1. tetragonal AgCsC2 [P42/mmc]: DFT (PBEsol) elastic modulus C33 12.85 GPa, elastic modulus C44 2.14 GPa, Poisson's ratio from the Hill-averaged bulk and shear moduli 0.304
2. tetragonal InIr4Ca2Si3 [P-4m2]: DFT (PBEsol) elastic modulus C33 229.2 GPa, elastic modulus C44 42.08 GPa, Poisson's ratio from the Hill-averaged bulk and shear moduli 0.357, longitudinal wave velocity of the polycrystalline aggregate 4.719 km s⁻¹, polycrystalline transverse sound velocity 2.223 km s⁻¹, Debye temperature from elastic constants 287.0 K
3. tetragonal Ga2CdSc2 [P4/mbm]: DFT (PBEsol) elastic modulus C33 90.21 GPa, elastic modulus C44 78.92 GPa, Poisson's ratio from the Hill-averaged bulk and shear moduli 0.285, longitudinal wave velocity of the polycrystalline aggregate 4.827 km s⁻¹, polycrystalline transverse sound velocity 2.646 km s⁻¹, Debye temperature from elastic constants 328.9 K
4. hexagonal LiSrP [P63/mmc]: WC elastic modulus C33 74.69 GPa, elastic modulus C44 42.31 GPa, Poisson's ratio from the Hill-averaged bulk and shear moduli 0.175, longitudinal wave velocity of the polycrystalline aggregate 5.653 km s⁻¹, polycrystalline transverse sound velocity 3.550 km s⁻¹, Debye temperature from elastic constants 416.6 K
5. tetragonal ZrBaSe3 [I4/mcm]: N12 elastic modulus C33 126.0 GPa, elastic modulus C44 17.61 GPa, Poisson's ratio from the Hill-averaged bulk and shear moduli 0.312, longitudinal wave velocity of the polycrystalline aggregate 4.154 km s⁻¹, polycrystalline transverse sound velocity 2.169 km s⁻¹, Debye temperature from elastic constants 239.5 K
6. Mg2Nb2Sc [I4/mmm], on the lattice of Mg2Hf2Sc: r2SCAN meta-GGA elastic modulus C33 55.19 GPa, elastic modulus C44 62.44 GPa, Poisson's ratio from the Hill-averaged bulk and shear moduli 0.254, longitudinal wave velocity of the polycrystalline aggregate 4.707 km s⁻¹, polycrystalline transverse sound velocity 2.704 km s⁻¹, Debye temperature from elastic constants 318.2 K
7. rhombohedral MgGaScO4 [R3m]: DFT (PBEsol) elastic modulus C33 239.3 GPa, elastic modulus C44 73.43 GPa, Poisson's ratio from the Hill-averaged bulk and shear moduli 0.322, longitudinal wave velocity of the polycrystalline aggregate 7.752 km s⁻¹, polycrystalline transverse sound velocity 3.977 km s⁻¹, Debye temperature from elastic constants 591.9 K
8. kawazulite (Bi2SeTe2): r2SCAN+rVV10 elastic modulus C33 33.20 GPa, elastic modulus C44 17.74 GPa, Poisson's ratio from the Hill-averaged bulk and shear moduli 0.244
9. rhombohedral AuSr2O2I [R-3m], lattice fixed to that of Ba2AuO2I: DFT (PBEsol) elastic modulus C33 49.95 GPa, elastic modulus C44 10.19 GPa, Poisson's ratio from the Hill-averaged bulk and shear moduli 0.243, longitudinal wave velocity of the polycrystalline aggregate 2.844 km s⁻¹, polycrystalline transverse sound velocity 1.656 km s⁻¹, Debye temperature from elastic constants 180.6 K
10. tetragonal RhRuHf6 [I4/mmm]: r2SCAN meta-GGA elastic modulus C33 179.4 GPa, elastic modulus C44 74.65 GPa, Poisson's ratio from the Hill-averaged bulk and shear moduli 0.303, longitudinal wave velocity of the polycrystalline aggregate 4.012 km s⁻¹, polycrystalline transverse sound velocity 2.132 km s⁻¹, Debye temperature from elastic constants 263.6 K
11. hexagonal Nb2WS6 [P-6m2]: GFN1-xTB (tight binding) (remark: doubtful: it relaxed to a cell whose proportions differ from the given one's by over 8%) elastic modulus C33 119.2 GPa, elastic modulus C44 4.47 GPa, Poisson's ratio from the Hill-averaged bulk and shear moduli 0.349
12. hexagonal Ti3YN4 [P63/mmc]: r2SCAN meta-GGA elastic modulus C33 497.0 GPa, elastic modulus C44 179.9 GPa, Poisson's ratio from the Hill-averaged bulk and shear moduli 0.222, longitudinal wave velocity of the polycrystalline aggregate 9.230 km s⁻¹, polycrystalline transverse sound velocity 5.519 km s⁻¹, Debye temperature from elastic constants 830.1 K
13. tetragonal Na2SiMoN4 [I-4]: r2SCAN meta-GGA elastic modulus C33 115.8 GPa, elastic modulus C44 61.18 GPa, Poisson's ratio from the Hill-averaged bulk and shear moduli 0.257, longitudinal wave velocity of the polycrystalline aggregate 6.579 km s⁻¹, polycrystalline transverse sound velocity 3.761 km s⁻¹, Debye temperature from elastic constants 522.7 K
14. tetragonal ZnIr4Ca2Ge3 [P-4m2]: DFT (PBEsol) elastic modulus C33 211.2 GPa, elastic modulus C44 40.15 GPa, Poisson's ratio from the Hill-averaged bulk and shear moduli 0.364, longitudinal wave velocity of the polycrystalline aggregate 4.410 km s⁻¹, polycrystalline transverse sound velocity 2.041 km s⁻¹, Debye temperature from elastic constants 263.1 K
15. HfNi4Zn2Ge [P4/mmm]: DFT (PBEsol) elastic modulus C33 193.6 GPa, elastic modulus C44 84.68 GPa, Poisson's ratio from the Hill-averaged bulk and shear moduli 0.361, longitudinal wave velocity of the polycrystalline aggregate 4.888 km s⁻¹, polycrystalline transverse sound velocity 2.277 km s⁻¹, Debye temperature from elastic constants 327.8 K
16. TaRu4Al3 [P4/mmm]: HISS elastic modulus C33 480.5 GPa, elastic modulus C44 121.6 GPa, Poisson's ratio from the Hill-averaged bulk and shear moduli 0.263, longitudinal wave velocity of the polycrystalline aggregate 6.644 km s⁻¹, polycrystalline transverse sound velocity 3.765 km s⁻¹, Debye temperature from elastic constants 522.0 K
17. Co5GaAl4 [P4/mmm]: r2SCAN meta-GGA elastic modulus C33 332.9 GPa, elastic modulus C44 155.4 GPa, Poisson's ratio from the Hill-averaged bulk and shear moduli 0.233, longitudinal wave velocity of the polycrystalline aggregate 7.329 km s⁻¹, polycrystalline transverse sound velocity 4.324 km s⁻¹, Debye temperature from elastic constants 635.6 K
18. tetragonal Ga2Hf3 [P4/mbm]: r2SCAN meta-GGA elastic modulus C33 158.9 GPa, elastic modulus C44 108.8 GPa, Poisson's ratio from the Hill-averaged bulk and shear moduli 0.250, longitudinal wave velocity of the polycrystalline aggregate 4.453 km s⁻¹, polycrystalline transverse sound velocity 2.571 km s⁻¹, Debye temperature from elastic constants 317.9 K
19. tetragonal PbMgBa [P4/nmm]: DFT (PBEsol) elastic modulus C33 48.37 GPa, elastic modulus C44 15.96 GPa, Poisson's ratio from the Hill-averaged bulk and shear moduli 0.237, longitudinal wave velocity of the polycrystalline aggregate 3.048 km s⁻¹, polycrystalline transverse sound velocity 1.789 km s⁻¹, Debye temperature from elastic constants 184.0 K
20. tetragonal Li2CsCl3 [P-4m2]: AM05 elastic modulus C33 24.12 GPa, elastic modulus C44 12.70 GPa, Poisson's ratio from the Hill-averaged bulk and shear moduli 0.287, longitudinal wave velocity of the polycrystalline aggregate 3.457 km s⁻¹, polycrystalline transverse sound velocity 1.889 km s⁻¹, Debye temperature from elastic constants 211.3 K
21. HfTaZr2Ge2 [P4mm]: DFT (PBEsol) elastic modulus C33 309.1 GPa, elastic modulus C44 56.44 GPa, Poisson's ratio from the Hill-averaged bulk and shear moduli 0.334, longitudinal wave velocity of the polycrystalline aggregate 4.562 km s⁻¹, polycrystalline transverse sound velocity 2.278 km s⁻¹, Debye temperature from elastic constants 288.1 K
22. YPt2B2C [I4/mmm]: DFT (PBEsol) elastic modulus C33 385.8 GPa, elastic modulus C44 62.42 GPa, Poisson's ratio from the Hill-averaged bulk and shear moduli 0.323, longitudinal wave velocity of the polycrystalline aggregate 5.510 km s⁻¹, polycrystalline transverse sound velocity 2.817 km s⁻¹, Debye temperature from elastic constants 403.3 K
23. tetragonal OsO4 [I-42m]: LDA+U elastic modulus C33 46.61 GPa, elastic modulus C44 17.52 GPa, Poisson's ratio from the Hill-averaged bulk and shear moduli 0.250
24. tetragonal V4WTa5 [P4/mmm]: r2SCAN meta-GGA elastic modulus C33 305.5 GPa, elastic modulus C44 46.73 GPa, Poisson's ratio from the Hill-averaged bulk and shear moduli 0.375, longitudinal wave velocity of the polycrystalline aggregate 4.572 km s⁻¹, polycrystalline transverse sound velocity 2.044 km s⁻¹, Debye temperature from elastic constants 272.7 K